## 4H-SiC, Si_C-B_C, 4H polytype, charge 0, spin 1/2, on the quasi-cubic site of C and the quasi-cubic site of C, about C1 symmetry, nucleus: B with 4 Si at 1.92 to 1.98 Å, part of the defect and with the most spin
DD-PBE0 on HSE06 geometries results
isotropic ¹¹B hyperfine coupling constant: 19.0 MHz
A_dip(¹¹B) (A∥ = A_iso + 2A_dip): 15.5 MHz
boron-11 quadrupole coupling constant (QCC): 1.36 MHz
net unpaired spin inside the atomic Voronoi polyhedron: 0.219 electrons

## grain-boundary diffusion of W in the bcc Mo Σ13 (510)[001] symmetric tilt boundary
RPBE results
remark: the same calculation in r2SCAN missed its lab check; may depend on the cell's width
minimum activation energy over directions, referenced to bulk diffusion: -1.77 eV
difference between grain-boundary and bulk activation energies plus segregation energy (lowest-barrier direction): -1.78 eV

## 4 layers of GaS stacked AbbA CaaC AbbA BccB (anion sites in capitals), site order: bottom to top, uppercase = anion
rev-vdW-DF2 with spin-orbit coupling results
remark: not checked against measurements
fraction of the CBM probability density in layer 1 from the bottom: 20 %
fraction of the CBM probability density in layer 2 from the bottom: 32 %
fraction of the CBM probability density in layer 3 from the bottom: 30 %
fraction of the CBM probability density in layer 4 from the bottom: 18 %

## alpha-Al2O3, Mg_Al-Mg_Al, charge -1, spin 1/2, about C1 symmetry, nucleus: Mg with 6 O at 1.91 to 2.29 Å, part of the defect, 2.29 Å from the atom with the most spin
PBEsol on HSE06 geometries results
remark: the isotropic part lacks core polarization
²⁵Mg isotropic hyperfine coupling constant: 1.23 MHz
b(²⁵Mg) = (A∥ − a)/2: -0.30 MHz

## aqueous reaction H14N6Si4 (SMILES N[Si]1(N)N[SiH2]N[SiH2]N[SiH2]N1) + H3PO4 → Si(NH2)2(OP(O)(OH)2)(NHSiH2NHSiH2NHSiH2NH2), undissociated solutes at 1 mol L⁻¹ in pure water, no explicit solvent molecules
ωB97M-V/SMD//B3LYP-D4 results
remark: checked against only a few measurements
G(products) − G(reactants) at 25 °C: -50.1 kJ/mol
electronic reaction energy ΔE: -121.8 kJ/mol

## 2H-AlN, Sc_Al-Li_Al, charge -1, spin 1/2, about Cs symmetry, nucleus: Al with 4 N at 1.88 to 1.91 Å, 2.92 Å from the atom with the most spin
r2SCAN on HSE06 geometries results
²⁷Al quadrupolar coupling constant: 1.93 MHz
net unpaired spin inside the atomic Voronoi polyhedron: -0.002 electrons

## α-In2Se3-type monolayer of Ga2SSe2 (Se-Ga-S-Ga-Se from the bottom), geometry optimized from a polar guess, CN 4 metal at the bottom and CN 6 metal at the top
r2SCAN+rVV10 results
remark: not checked against measurements
thickness t between the top and bottom planes of atoms: 6.09 Å
central-anion displacement above the metal mid-height: 0.342 Å
2D polarization P_z (+z upward, normal to the layers): -12.34 pC/m
electrostatic potential step ΔV (upper minus lower vacuum): -1.393 V

## 6-atom Au cluster on CH3-terminated Si(111), with one CH3 per top-layer Si atom, lowest-energy structure found, unreacted with the surface
r2SCAN+rVV10 results
remark: this method missed its lab check; may include a change of the surface itself; an atom lies within the surface; includes the cost of raising sunken adatoms to the surface; the intact adatom is only metastable; rests on an intact structure that is metastable against reacting with the surface
cluster binding energy per atom vs. separated adatoms on the surface (positive = bound): 1.67 eV